Simulation summary

We ran transition-state theory on HSE06-D3(BJ)//r2SCAN+rVV10 on the reaction [C2H3O2]* + MoOF4 → F* + [C2H3O2]MoOF3 at a full inhibitor layer of acetic acid (bound by AcOH + OH* → C2H3O2* + H2O; 3.4 per nm²) on a-SiO₂ with an OH site density of 4.1 sites/nm² (at a gas pressure of 10 Pa, in a 1.45 nm² simulation cell) (remark: not checked against measurements; one patch of a glass that a learned potential made; the slab has a lower form; with estimated vibrations) and found that its Arrhenius activation energy for desorption of the gaseous product at 400 °C is 0.88 eV and its log10 of the desorption rate constant of the gaseous product in s⁻¹ at 400 °C is 12.7.

We ran DFT-r2SCAN on a-InGaZnO (In:Ga:Zn = 2:1:2) with one O atom replaced by F (charge -1, as a fluoride ion, with two electrons trapped near it, with F bonded to Ga at 2.03 Å, Zn at 2.07 Å, Zn at 2.45 Å) (remark: a learned potential made the glass; in a larger cell the conduction band may take its electrons) and found that its harmonic wavenumber of the highest localised defect vibration (host immobilised) is 318 cm-1 and its Bader effective charge of that F is -0.81 e.

We ran rev-vdW-DF2 on r2SCAN+rVV10 geometries on the reaction Si-N + NH3 → Si-NH2 + H-N of one molecule with one Si-N bond in amorphous Hf2Si2O5N2 (at one 1.7 Å bond picked as typical, with the attacked Si bonded to 2 O and 2 N, and the leaving N to 3 Si at angles of 122° and 123° to the bond) (remark: barely checked against measurements; a learned potential made the glass; other bonds change too; probably about 0.2 eV too low, to judge by coupled cluster on molecules; the search is unsure in glasses with a metal; includes the molecule's move from another atom, where it may react more easily; the attacked bond doesn't fully break; a higher saddle may lie on the way) and found that its barrier to reaction from the molecule's energetically most favourable state beside the bond is 3.54 eV.

When the Si_As defect in zinc-blende aluminum arsenide (space group No. 216) (charge state -1, free-carrier scattering neglected) is calculated with HSE06 (partly with r2SCAN force constants) + T-matrix and Boltzmann transport (remark: the same calculation in r2SCAN missed its lab check on dopants that give free carriers; the defect's scattering is probably a little low), the lattice thermal conductivity at 300 K for a defect concentration of 1 × 10¹⁷ cm⁻³ is 100 W/(m K), the κ_lat(300 K) at a defect concentration of 1×10¹⁸ cm⁻³ is 99.3 W/(m K), the κ_L at 300 K with 1 × 10¹⁹ defects/cm³ is 92.9 W/(m K), the lattice contribution to the thermal conductivity at 300 K with 1 × 10²⁰ defects per cm³ is 64.8 W/(m K) and the k_L (300 K, defect conc. 1e21 cm⁻³) is 26.8 W/(m K).

When La_Hf at the 180° domain wall on (110) in polar orthorhombic Hf₀.₅Zr₀.₅O₂ (space group Pca2_1) (with the tetragonal pattern reversed and the polar layers in register, cations ordered in planes that alternate along c, charge -1, defect at (0, 0, 0) of the non-polar parent's cell, one defect per 74 Å² of wall) is calculated with HSE06 on r2SCAN+rVV10 geometries (remark: not checked against measurements; uncorrected for its images' field, which can attract the wall), the defect energy offset between the two domains, magnitude is 0.003 eV.

When the gas-phase dissociative ionization e⁻ + TaEtCl2 → TaEtCl + Cl⁺ + 2 e⁻ is calculated with CCSD(T)//ωB97X-D3(BJ) (remark: not checked against measurements; a ground state's spin is unsure; spin-contaminated), the thermochemical reaction threshold ΔE(0 K) is 17.59 eV.

When an O atom (bonded to 2 In, 1 Ga and 1 Zn; 3.67 Å from the defect) at interstitial H (charge +1; as a hydroxyl; nearest metals In at 2.3 Å, Ga at 2.6 Å, In at 2.6 Å, In at 2.7 Å and Ga at 2.9 Å) in amorphous In-Ga-Zn oxide (In:Ga:Zn = 2:2:1) is calculated with DFT-r2SCAN (remark: such values missed their lab check; a learned potential made the glass), the C_Q(¹⁷O) is -1.43 MHz and the EFG asymmetry parameter η is 0.64.

When the activated complex through which HCl oxidatively adds to IrH(CO)₃ in the gas phase to yield IrH₂Cl(CO)₃ (singlet-state reaction) is calculated with ωB97X-D3(BJ), the modulus of the imaginary frequency ω‡ is 695 cm-1 and the Hirshfeld fragment charge (first reactant) is 0.07 e.

When an O atom (in ClMoO2; bonded to Mo, and to Zr of the surface) of the adsorbed product of the step O-H* + MoO2Cl2 → O-MoO2Cl* + HCl on hydroxylated monoclinic ZrO₂(001) surface (7.5 bridging OH/nm²) (adsorption density 0.93 nm⁻²) is calculated with PBEsol ΔSCF on r2SCAN+rVV10 geometries (remark: not checked against measurements; the product may have lower forms), the O 1s BE shift (reference: O attached to Mo in MoO₂Cl₂ vapor) is -2.55 eV.

When vacancy-assisted molybdenum migration in tantalum carbide (space group No. 225) (Ta-site substitutional–vacancy pair, vacancy also on the Ta site) is calculated with PBEsol on r2SCAN geometries (remark: not checked against measurements; a lower path may be missing; activation energies built on it missed their lab check), the 3D migration barrier is 5.28 eV and the E_saddle,max (solute hops) − E_min (solute–vacancy pair) is 4.83 eV.

When polar o-ZrO₂ co-doped on the cation sublattice with Y (12.5%) and Mo (6.25%) (zero stress, one Zr₂₆Y₄Mo₂O₆₄ special quasirandom structure (SQS)) is calculated with DFT-r2SCAN (remark: not checked against measurements), the lattice constant a is 5.329 angstrom, the b is 5.106 angstrom and the lattice parameter c is 5.126 angstrom.

When the dissociation of [Co(H₂PO₄)(H₂O)₅]⁺ into [Co(HPO₄)(H₂O)₅] and H⁺ in aqueous solution (ligand, in any protonation state: phosphate) is calculated with r2SCAN-D4/SMD//B3LYP-D4 with 12 explicit outer waters (remark: the same calculation in ωB97M-V/SMD missed its lab check; the method's mean absolute error on like measurements is 2.6 log units), the pK_a at 25 °C is 1.7.

When an O atom (neighbours Zn at 2.09 Å (which has 4 O), In at 2.10 Å (5 O), In at 2.12 Å (6 O), Zn at 2.16 Å (4 O); 2.45 Å from the defect) at an O vacancy holding one H (charge -1; as H on metal; the missing O was bonded to 1 In and 2 Zn; nearest metals Zn at 1.8 Å, Zn at 2.0 Å, In at 2.2 Å, In at 3.2 Å and Zn at 3.3 Å) in non-crystalline In-Zn oxide of metal composition In:Zn = 1:2 is calculated with HSE06 ΔSCF on r2SCAN geometries (remark: not checked against measurements; a learned potential made the glass; it may ionize in a larger cell; metals trap two of the electrons, and in HSE06 such forms are almost never as stable as charge +1; without the cell's charged background, about 0.2 eV higher per unit of positive charge), the core-electron binding energy shift ΔCEBE of O 1s from the O mean in the defect-free film is 0.31 eV.

When the Au_Mg defect in magnesium oxide (space group No. 225) (charge-state-specific ground-state geometry) is calculated with DFT-HSE06 (remark: the supercell may bias an open shell's anisotropy; not checked against measurements), the lowest (most negative or least positive) strain derivative of the formation energy among defect orientations, (001) biaxial tension, q = 0 is -199 meV/%, the largest (most positive or least negative) strain derivative of the formation energy among defect orientations, (001) biaxial tension, q = 0 is -34 meV/%, the dE_f/dε for uniaxial stress ∥ [110] (ε > 0 in tension, q = 0, min. over orientations) is -95 meV/% and the strain sensitivity of the defect formation energy under [110] uniaxial tensile stress, signed maximum over orientations (q = 0) is -16 meV/%.

When the S_Si defect in 4H-silicon carbide (4H polytype, charge -2, on the Si site with 4 C at 1.88 to 1.89 Å, atom: C with 3 Si at 1.84 to 1.91 Å and 1 S at 1.86 Å, 1.9 Å from the defect) is calculated with HSE06 ΔSCF on r2SCAN geometries (remark: such values missed their lab check), the C 1s binding energy shift with respect to the corresponding site in the pristine bulk is -0.44 eV and the C 1s core-level shift with respect to the site-averaged pristine bulk value is -0.47 eV.

When a Zn atom (bonded to 5 O at 1.95 to 2.42 Å) in amorphous InGaZnO₄ (quenched structure 8, no defects) is calculated with DFT-r2SCAN (remark: such values missed their lab check; a learned potential made the glass), the ⁶⁷Zn NQCC (C_Q) is 30.7 MHz and the EFG asymmetry parameter η is 0.53.

We ran PBEsol + Landauer transport on the C49 ZrSi₂(001) homojunction at an interfacial O coverage of 7.3 atoms nm⁻² (bottom-to-top order, close-packed directions parallel) (remark: the same calculation in r2SCAN missed its lab check on sharp joins of pure metals; an idealized interface; may not be converged; a lower structure may exist) and found that its area-normalized resistance is 5.70 fΩ m², its 1 − T̄ (T̄ = mean electron transmission probability) is 68.5 % and its G/A (Landauer) is 0.1202 ×10¹⁵ S/m².

When CH3CHCH adsorbed on Al-terminated Al3Ta(110) is calculated with r2SCAN+rVV10//rev-vdW-DF2 (remark: the same calculation in rev-vdW-DF2 missed its lab check), the formation energy relative to CH₄(g) and H₂(g) is 2.92 eV.

We ran ωB97M-V/C-PCM//B3LYP-D4 on the aqueous reaction H3PO4 + [SiF3(OB(OH)3)]⁻ → SiF3(OP(O)(OH)2) + [B(OH)4]⁻ (1 M in pure H2O, no dissociation, no explicit solvent waters) (remark: checked against only a few measurements) and found that its free energy of reaction ΔG_r (T = 25 °C) is 62.0 kJ/mol.

When the reaction C3H9Si* + H2 → C3H10Si + H* at a full inhibitor layer of chlorotrimethylsilane (bound by SiMe3Cl + H* → SiC3H9* + HCl; 2.7 per nm²) on amorphous Al2O3 with 7.2 OH per nm² (1.11 nm² cell) is calculated with ωB97M-V//r2SCAN+rVV10 (remark: r2SCAN+rVV10 missed its lab check on layers' densities and losses; one patch of a glass that a learned potential made; the slab has a lower form), the activation barrier relative to the adsorbed state is 2.39 eV, the energy of the transition state with respect to the separated reactants is 2.32 eV, the final-state energy with products adsorbed, relative to reactants at infinite separation is 1.05 eV, the energy of the separated products relative to the separated reactants is 1.50 eV and the byproduct desorption energy, E_des is 0.44 eV.

We ran rev-vdW-DF2//r2SCAN+rVV10 on the reaction O-H* + WF6 → O-WF5* + HF (first ligand exchange) on hydroxylated wurtzite ZnO(0001) (5.6 bridging OH nm⁻²) (surface cell area 1.08 nm²) (remark: not checked against measurements; a more strongly bound state lies off this path; other bonds change too; the polar slab has an unscreened field) and found that its pre-reaction adsorption energy, negative when bound is -2.44 eV.

We ran ωB97X-D3(BJ) on the gas-phase reaction WCl5 + HOSiH2OSiH2OH → W(OSiH2OSiH2OH)Cl4 + HCl (second reactant: a molecular model of a pair of neighbouring silanols; surface modeled: silica) (remark: the new group bends back onto the metal, which a surface may not allow) and found that its length of the newly formed W–O bond in the first product is 1.84 angstrom, its MBO of the newly formed W–O bond in product 1 is 1.15 and its W Hirshfeld charge (first product) is 0.56 e.

When Al at the [1-210](20-21) STGB in hcp Ru (tilt axis [1-210], boundary plane (20-21)) (substitutional at a Ru site 1.2 Å from the GB plane, one solute per 0.72 nm²) is calculated with DFT-r2SCAN (remark: this method missed its lab check), the impurity segregation energy with respect to the substitutional position in bulk Ru (negative = attractive) is -0.18 eV.

When the reaction Ga (adatom) + Ge (top layer) → Ga (top layer) + Ge (adatom) (incorporation of an adatom) on bare Ge(001)-2×1 surface (surface cell area 2.56 nm²) is calculated with r2SCAN+rVV10 (remark: not checked against measurements), the incorporation energy (negative if favorable) is 0.03 eV.

We ran r2SCAN+rVV10 on AlN (wurtzite), Hf content 6.25% of cation sites, compensating cation vacancies 2.08% of cation sites ((0001)-oriented film at -3% biaxial strain, single Al₄₄Hf₃N₄₈ special quasirandom structure, monodomain) (remark: not checked against measurements) and found that its stiffness matrix element C11 is 420 GPa, its stiffness matrix element C12 is 182 GPa, its stiffness matrix element C13 is 116 GPa, its stiffness matrix element C33 is 414 GPa and its stiffness matrix element C44 is 95 GPa.

We ran PBE0-D3(BJ) on the gas-phase reaction SbMe2(OH) → SbMe2 + OH (remark: not checked against measurements) and found that its BDE at 298 K is 336.1 kJ/mol and its reaction entropy ΔS_r (298 K, 1 bar) is 147 J/(mol K).

We ran DD-PBE0 on HSE06 geometries on the (Sn_Si–Cᵢ) defect complex in c-silicon (charge -1, spin 1/2, about Cs symmetry, nucleus: Si with 4 Si at 2.33 to 2.36 Å, 3.72 Å from the atom with the most spin, mean of 2 alike) (remark: probably depends on the cell's size; the isotropic part lacks core polarization) and found that its isotropic hyperfine constant a(²⁹Si) is -17.5 MHz and its anisotropic part b of the silicon-29 hyperfine interaction (where A∥ = a + 2b) is -2.47 MHz.

When an isolated neutral K–Pb atom pair (lab energies for Pb on stationary K, classical scattering off the repulsive wall of the lowest electronic state found) is calculated with scalar-relativistic r2SCAN (remark: not checked against measurements), the −(1/N)(dE/dx)_n at E = 630 eV is 846 eV Å², the −(1/N)(dE/dx)_n at E = 1890 eV is 1520 eV Å², the −(1/N)(dE/dx)_n at E = 6299 eV is 2690 eV Å² and the −(1/N)(dE/dx)_n at E = 18898 eV is 4150 eV Å².

When the gas-phase dissociative ionization e⁻ + nPrCOOH → CH2C(O)OH + C2H5⁺ + 2 e⁻ (parent molecule: butyric acid) is calculated with B2GP-PLYP-D3(BJ)//ωB97X-D3(BJ) (remark: this method's mean absolute error is over its lab check's limit), the thermochemical reaction threshold ΔE(0 K) is 11.61 eV.

We ran r2SCAN+rVV10 on (3-aminopropyl)triethoxysilane adsorbed on pristine (100) surface of TiN (1.16 nm² surface unit cell) (remark: crowded by its periodic images) and found that its difference in cell dipole moment, after minus before adsorption (positive if its positive end points outward) is 0.55 e Å, its Δφ on adsorption is -0.90 eV, its ZPVE contribution to the adsorption energy is 0.06 eV and its harmonic adsorption entropy at 250 °C and 1 bar is -284 J/(mol K).

We ran transition-state theory with Eckart tunneling on ωB97M-V//ωB97X-D3(BJ) on the bimolecular gas-phase exchange TiI₄ + Si₂H₆ → TiHI₃ + SiH₃SiH₂I (remark: not checked against measurements) and found that its log₁₀ of the rate coefficient in cm³ molecule⁻¹ s⁻¹ at 100 °C in the high-pressure limit is -29.5, its log₁₀ of the rate coefficient in cm³ molecule⁻¹ s⁻¹ at 200 °C in the high-pressure limit is -26.3, its log₁₀ of the rate coefficient in cm³ molecule⁻¹ s⁻¹ at 300 °C in the high-pressure limit is -24.2 and its log₁₀ of the rate coefficient in cm³ molecule⁻¹ s⁻¹ at 400 °C in the high-pressure limit is -22.7.

We ran PBE0-D3(BJ)//ωB97X-D3(BJ) on the electron-induced dipolar dissociation of gaseous CF₃CN into F⁻ and CF₂CN⁺ (parent molecule: trifluoroacetonitrile) (remark: not checked against measurements) and found that its thermochemical reaction threshold ΔE(0 K) is 11.17 eV.